First-principles data

According to ωB97M(2)//PBE0-D3(BJ), the gas-phase reaction ZnH(NEtMe) → ZnH(NHMe) + C2H4 (remark: not checked against measurements) has an enthalpy of activation at 298 K (one step) of 272.2 kJ mol⁻¹. According to ωB97M-V//PBE0-D3(BJ), the gas-phase reaction Si(OH)(OtBu)3 + H2O → Si(OH)2(OtBu)2 + tBuOH (remark: not checked against measurements; the barrier from the reactants' complex may be much higher) has a ΔH‡ (298 K), one step, relative to separated reactants of 104.1 kJ mol⁻¹, a GTS − ΣG(separated reactants) at 298 K and 1 bar, one step of 157 kJ mol⁻¹, a GTS − ΣG(separated reactants) at 500 K and 1 bar, one step of 192 kJ mol⁻¹ and a GTS − ΣG(separated reactants) at 700 K and 1 bar, one step of 227 kJ mol⁻¹. At the PW6B95-D3(BJ)//ωB97X-D3(BJ) level, the gas-phase oxygen transfer Ru(C2H5)Cp(CO) + N2O → RuO(C2H5)Cp(CO) + N2 (remark: the same calculation in ωB97M-V missed its lab check on activation energies) shows an enthalpy of activation at 298 K (singlet pathway, from separated reactants) of 124.4 kJ mol⁻¹. At the r2SCAN-D4//ωB97X-D3(BJ) level, the gas-phase reaction MoCl5 + Si(CH3)(OSiH3)3 → Mo(CH3)Cl4 + SiCl(OSiH3)3 (second reactant: a molecular model of a methyl; surface modeled: a low-k organosilicate) (remark: not checked against measurements) shows an enthalpy of the doublet transition state relative to the separated reactants at 298 K of 150.9 kJ mol⁻¹. At the ωB97M-V//ωB97X-D3(BJ) level, the gas-phase protolysis Rh(Me-amd)(CO)2 + HCOOH → Rh(HCOO)(CO)2 + HMe-amd (HMe-amd: N,N'-dimethylacetamidine, Me-amd: N,N'-dimethylacetamidinate) (remark: this method missed its lab check on activation energies; the saddle lies below the separated products) shows an enthalpy of activation at 298 K (singlet pathway, from separated reactants) of -1.5 kJ mol⁻¹. At the PW6B95-D3(BJ)//ωB97X-D3(BJ) level, the gas-phase silylation BCl3 + SiH4 → BCl2SiH3 + HCl (remark: not checked against measurements) shows an enthalpy of activation at 298 K (singlet pathway, from separated reactants) of 177.9 kJ mol⁻¹. At the r2SCAN-D4//ωB97X-D3(BJ) level, the gas-phase ligand-exchange reaction Al(CH3)2Cl + SiH2Cl2 → AlH(CH3)Cl + SiHCl2CH3 (remark: not checked against measurements) shows an enthalpy of activation at 298 K (singlet pathway, from separated reactants) of 64.6 kJ mol⁻¹. At the r2SCAN-D4//PBE0-D3(BJ) level, the gas-phase reaction Si(OiPr)4 + H2S → Si(OiPr)3(SH) + iPrOH (remark: not checked against measurements; the barrier from the reactants' complex may be much higher) shows a ΔH‡ (298 K), one step, relative to separated reactants of 112.7 kJ mol⁻¹.